Calculations on the reaction CH3* + H* → CH4(g) (recombinative desorption) at the two atoms of one dimer (Ge-CH3 and Ge-H) on otherwise H-covered Si(001)-2×1 (2.36 nm² cell) with r²SCAN+rVV10 yield a zero-point correction to the activation barrier of -0.10 eV and a ΔZPE of reaction (to separated products) of 0.01 eV.
With rev-vdW-DF2//r²SCAN+rVV10, we obtain for the reaction [C4H9S]* + Hf(NO3)4 → NO3* + [C4H9S]Hf(NO3)3 at a full inhibitor layer of butanethiol (bound by BuSH → C4H9S* + ½ H2; 5.7 per nm²), less one molecule per cell, on Ru (0001), bare (1.57 nm² periodic slab model) (remark: not checked against measurements) a reaction energy to the fully separated products, referenced to the separated reactants of 1.83 eV.
Calculations on the gas-phase reaction Al(CH3)2I → Al(CH3)2 + I with a collision-limit estimate on ωB97M-V//PBE0-D3(BJ) with Lindemann falloff (remark: not checked against measurements) yield a log10(k_max / s⁻¹) at 300 °C in 100 Pa N2, with k_max an upper bound on the rate constant of -16.6.
Calculations on the junction in which an hcp titanium (0001) film of 4 atomic planes joins two bcc tungsten (110) surfaces (listed bottom to top, 15:14:15 surface-cell match, strain ≤ 1.3%, close-packed rows parallel) with RPBE (remark: the same calculation in r2SCAN missed its lab check; an idealized interface) yield an adhesion energy per unit area between the Ti and the upper W of 4.53 J/m2.
Calculations on Mo_C in 3C-SiC (charge state +2, off-center Mo, free-carrier scattering neglected, defect concentration 1×10²⁰ cm⁻³) with PBEsol (partly with r²SCAN force constants) + T-matrix and Boltzmann transport (remark: the same calculation in r2SCAN missed its lab check on dopants that give free carriers; from a small supercell, whose images affect the defect strongly) yield a mean rate of pure mass-difference scattering of phonons by defects at 2 THz of 0.85 ns⁻¹, a mean rate of pure mass-difference scattering of phonons by defects at 3 THz of 6.6 ns⁻¹, a mean rate of pure mass-difference scattering of phonons by defects at 4 THz of 43 ns⁻¹, a mean rate of pure mass-difference scattering of phonons by defects at 6 THz of 290 ns⁻¹, a mean rate of pure mass-difference scattering of phonons by defects at 8 THz of 82 ns⁻¹ and a mean rate of pure mass-difference scattering of phonons by defects at 12 THz of 79 ns⁻¹.
With r²SCAN+rVV10, we obtain for HfO2 + 3.12 at.% Ba (cation basis), orthorhombic Pbca, antipolar, with 1.56% of O sites empty to balance the dopant charge (lattice-matched to the polar phase's (111) plane under 0% biaxial strain, own minimum-energy orientation, cation disorder from a single Hf31BaO63 SQS) (remark: not checked against measurements) an energy relative to the polar orthorhombic Pca2_1 film of -19.1 meV per formula unit.
Calculations on Rh(211) with adsorbed SiCl2 with rev-vdW-DF2 (remark: this method missed its lab check; some starts fell apart, so it may be short-lived) yield an adsorbate binding energy (negative = attractive) of -3.87 eV and a formation energy w.r.t. HCl(g) + SiH4(g) + H2(g) of -4.06 eV.
With RPBE//rev-vdW-DF2, we obtain for Al(dmap) adsorbed on Ni(111) (dmap: 1-dimethylamino-2-propoxide) (remark: the same calculation in rev-vdW-DF2 missed its lab check) a ΔE_form, energy zero set by solid Al and CH4, H2O, NH3 and H2 gases of 3.56 eV.
With rev-vdW-DF2//r²SCAN+rVV10, we obtain for bis(ethylcyclopentadienyl)ruthenium adsorbed on a full inhibitor layer of pivalic acid (bound by tBuCOOH + OH* → C5H9O2* + H2O; 2.8 per nm²), less one molecule per cell, on amorphous SiO2 surface with an OH density of 4.1 nm⁻² (1.45 nm² periodic slab model) (remark: not checked against measurements; one patch of a glass that a learned potential made; the slab has a lower form) a molecular adsorption energy (negative if bound) of -0.90 eV.
Calculations on an interstitial N2 molecule in amorphous In2O3 (at a site beside a void where it rests at charge 0 as an N2 molecule, with N bonded to no metal, and N bonded to no metal, Fermi level at the conduction band minimum, against N2 gas) with HISS (remark: a learned potential made the glass; not checked against measurements; without dispersion; one site in one model) yield a defect formation energy, q = 0 of 0.96 eV.
With ωB97M-V//ωB97X-D3(BJ), we obtain for the gas-phase dissociation Hf(MeCp)Me(OMe)⁺ → Hf(MeCp)Me + OCH3⁺ (rearranged) (remark: not checked against measurements; spin-contaminated) a fragmentation energy at 0 K of 6.65 eV.
With r2SCAN, we obtain for polar orthorhombic (Pca21) HfO2 with Ce on 9.38% of the cation sites (0 GPa, Hf29Ce3O64 quasirandom supercell, single configuration, single domain, 1-axis on the long axis, 3-axis on the polarization vector as defined from cubic fluorite) (remark: not checked against measurements) an e33 piezoelectric coefficient of -1.40 C m⁻², an e31 piezoelectric coefficient of -1.80 C m⁻², an e32 piezoelectric coefficient of -1.40 C m⁻², an e15 piezoelectric coefficient of -0.26 C m⁻² and an e24 piezoelectric coefficient of 0.63 C m⁻².
With rev-vdW-DF2, we obtain for Ru in place of one Cu atom in the top plane of the Cu(111) surface (remark: this method missed its lab check on pure metals) a reaction energy ΔE for host + Ru(s) → Ru-substituted host + Cu(s) of 1.43 eV and a seg. energy (ref. like site at depth 4.1 Å, negative favors this site) of 0.45 eV.
With r2SCAN, we obtain for an O atom (bonded to 1 In, 2 Ga and 1 Zn; 3.69 Å from the defect) at an O vacancy holding one H (charge +1; as H on metal; the missing O was bonded to 1 In and 2 Ga; nearest metals Ga at 1.7 Å, In at 2.2 Å, Ga at 2.5 Å, Zn at 3.0 Å and Ga at 3.5 Å) in amorphous InGaZnO4 of low density (5.53 g/cm³) (remark: not checked against measurements; a learned potential made the glass; without the cell's charged background, about 0.2 eV higher per unit of positive charge; with the core hole its sign may differ) an initial-state O 1s binding energy relative to the average for oxygen in the defect-free film of 0.39 eV and an initial-state contribution to the O 1s binding energy shift, referenced to the same atom with no defect present of 0.00 eV.
Calculations on the reaction Al(N(CH3)2)* + H* → Al* + HN(CH3)2* on Al-terminated Al3Ta(110) with optB88-vdW//rev-vdW-DF2 (remark: the same calculation in rev-vdW-DF2 missed its lab check; a lower minimum lies just before the saddle) yield an activation energy E_a (reference: reactants adsorbed separately) of 1.03 eV.
With B3LYP-D4/C-PCM, we obtain for the third transition state in the aqueous cleavage of the Si-O bond of Si(OSiH3)2(OH)-OSiH3 (a cluster model of SiO2) by water (helped by F⁻) (3 further explicit waters, etchant at 1 mol/L, associative path; at this point: H transfer) a Si–O_LG distance (LG: leaving group) of 1.885 Å and an imaginary frequency magnitude of 89 1/cm.
With rev-vdW-DF2, we obtain for a van der Waals stack of two identically oriented BN monolayers in the Ab Bc arrangement (vertical pressure P_z = 2 GPa, site labels in bottom-up order, uppercase anions) (remark: not checked against measurements) a valence-band maximum (VBM) vs. vacuum above the slab of -5.868 eV and an E_CBM w.r.t. the vacuum above the top surface of -1.472 eV.
With a mean-field microkinetic model on optB88-vdW//rev-vdW-DF2 (worse than guessing on published processes), we obtain for thermal ALD of CoSi2 on Si-terminated CoSi2(111) from Co(iPr-dad)2, then SiCl4, then H2 (doses: 10 Pa for 2 s then 100 Pa for 10 s then 100 Pa for 10 s, with 5 s purges, iPr-dad: 1,4-diisopropyl-1,4-diazabutadiene) (remark: this model missed its lab check; growth from the precursor alone may be false; the model has no sink for the precursor's carbon, so any that stays limits growth; no growth of CoSi2, with solid Si3N4 favoured; that may be false, as this functional puts deposition too far uphill) a net per-cycle Co growth at 200 °C of 0.00 atoms/nm² and a net per-cycle Si growth at 200 °C of 0.00 atoms/nm².
Calculations on the reaction MoCpN(CO)2* → MoCp(CO)2* + N* on Mo(110) with rev-vdW-DF2 (remark: the saddle has no imaginary mode on a rigid slab) yield a length of the breaking Mo-N bond in the transition state of 3.02 Å, a net Bader charge of the adsorbate at the transition state of -2.85 e and a ZPE correction to E_a,fwd of -0.05 eV.
Calculations on the reaction N-H* + RuO4 → N-RuO3(OH)* on β-Si3N4(0001) slab with coverages of 6.0 nm⁻² for Si-H and 6.0 nm⁻² for NH (1.50 nm² surface unit cell, gas-phase pressure of 10 Pa) with transition-state theory on r²SCAN+rVV10 (remark: this method missed its lab check on sticking probabilities; an electron probably moves on adsorption; with estimated vibrations) yield a log10 of the prefactor of the reaction from the adsorbed state in s⁻¹ at 250 °C of 12.2 and a log10(k/s⁻¹) from the adsorbed state at 250 °C of -3.8.
With r²SCAN+rVV10, we obtain for Na on In's site in free-standing monolayer InSe (remark: the same atoms are lower as another defect; not checked against measurements) a formation energy when neutral (from bcc Na and solid In) of 0.96 eV.
Calculations on dissociative ionization of gaseous WOCl into WO + Cl⁺ + 2 e⁻ by electron impact with CCSD(T)//ωB97X-D3(BJ) (remark: not checked against measurements; some of this molecule's thresholds have a large triples correction; a ground state's spin is unsure) yield a thermochemical threshold at 0 K of 17.26 eV.
With ωB97M-V/SMD//B3LYP-D4, we obtain for NH3-induced Si–Si bond breaking in the water-solvated silicon model cluster SiH3-SiH3 (3 additional explicit water molecules, 1 M etchant, direct pathway without adduct formation) (remark: this method missed its lab check; the change with temperature is unreliable) a ΔG‡(80 °C, largest rise from reactants or any earlier minimum) of 153.6 kJ/mol and a log10(k_Eyring/s⁻¹) per bond at 80 °C with 1 mol/L etchant of -9.9.
With r²SCAN + T-matrix and Boltzmann transport, we obtain for Mo on Al's site in zinc-blende AlP (space group F-43m) (charge +1, 2 unpaired electrons, no free-carrier scattering, 1e20 defects/cm³) (remark: this method missed its lab check on dopants that give free carriers; leaves out scattering by the defect's spin or reorientation) a lattice thermal conductivity κ_L at 300 K in the mass-only approximation for defect scattering of 52.1 W m⁻¹ K⁻¹.
Calculations on the gas-phase dissociative electron attachment e⁻ + RuCp(allyl)(CO) → RuCp(CO) + allyl⁻ with B2GP-PLYP-D3(BJ)//ωB97X-D3(BJ) (remark: not checked against measurements) yield a thermochemical threshold at 0 K of 3.50 eV.
Calculations on the (Al_Si–Ga_Si) defect complex in diamond cubic Si (space group Fd-3m) (charge 0, atom: Si with 3 Si at 2.34 to 2.37 Å and 1 Al at 2.40 Å, 2.4 Å from the defect) with r²SCAN ΔSCF (remark: such values missed their lab check; one k-point can split like atoms by about 0.3 eV; the frozen core may make Si's shifts 10 to 20% too large) yield a Si 2p core-level shift (CLS) referenced to the ideal bulk crystal of -0.47 eV, an initial-state Si 2p binding-energy shift with respect to the pristine crystal of -0.43 eV and a core-hole screening component of the silicon 2p XPS chemical shift vs. the defect-free crystal of -0.04 eV.
Calculations on gas-phase negative ion formation via e⁻ + MoH2F2 → MoHF2⁻ + H with CCSD(T)//ωB97X-D3(BJ) (remark: not checked against measurements; a ground state's spin is unsure) yield a thermochemical threshold at 0 K of 1.16 eV.
Calculations on the breaking of the Si-N bond in a cluster model of SiCN, Si(CH3)3-NHSiH3, on reaction with HF in the aqueous phase (plus 3 explicit H2O, etchant conc. 1 M, proceeding associatively) with LC-ωPBE-D3(BJ)/SMD//B3LYP-D4 (remark: this method missed its lab check; the change with temperature is unreliable; ωB97M-V's Si-N barriers are far below those from measured etch rates) yield a log10(k_Eyring/s⁻¹) per bond at 80 °C with 1 mol/L etchant of 5.7.
Calculations on an isolated slab with 8 metal-atom layers built from bulk ferroelectric Pca21 Hf0.5Zr0.5O2 in the (101) orientation (clean slab, biaxial strain of +3%, polar axis along c, alternating Hf/Zr layers) with r²SCAN+rVV10 (remark: not checked against measurements; it may have no barrier to the lower form; only metastable) yield an avg. cation Bader charge, cation layer no. 7 from positive polar face of 2.64 e and an avg. cation Bader charge, cation layer no. 8 from positive polar face of 2.58 e.
With LC-ωPBE-D3(BJ)/SMD//B3LYP-D4, we obtain for Si–O bond scission in Si(OH)2F-OSiH3, a molecular model of SiO2, via acidic hydrolysis with H3O⁺ in water (plus 2 explicit H2O, etchant conc. 1 M, proceeding associatively) (remark: this method missed its lab check; probably too high, as the hydronium must stay beside the bond) a ΔG‡(25 °C, largest rise from reactants or any earlier minimum) of 81.8 kJ/mol and a log10(k_Eyring/s⁻¹) per bond at 25 °C with 1 mol/L etchant of -1.5.
With r2SCAN, we obtain for an added Ru atom in a-SiCN:H (H content 39 at.%) (charge state q = 0, arithmetic mean over cells) (remark: not checked against measurements; the glass is a bond-switching model; an electronic state is unsure; a saddle is unconfirmed; a lower path may be missing) an E_m for migration 10 Å away from the lowest-energy site of 3.41 eV.
With r2SCAN, we obtain for interstitial C in diamond-cubic Ge (space group Fd-3m) (in its lowest form at each charge) a relaxation volume in charge state +1 with the Fermi level at the valence band maximum of 15.1 Å^3, a ΔV_rel (q = +1, E_F = E_C) of 22.5 Å^3, a minimum dE_f/dε over defect orientations for biaxial tensile strain in the (001) plane, q = +1, E_F at the VBM of -156 meV/%, a largest (most positive) strain derivative of the formation energy among defect orientations, (001) biaxial tension, charge state +1, Fermi level at the valence band maximum of 48 meV/%, a rate of change of the formation energy with uniaxial-stress tensile strain along [110], q = +1, Fermi energy at the valence band edge, lowest value over orientations of -76 meV/% and a strain coefficient of the formation energy (tension positive) for uniaxial loading along [110] with free lateral relaxation, most positive over orientations, charge +1, Fermi level at E_V of 72 meV/%.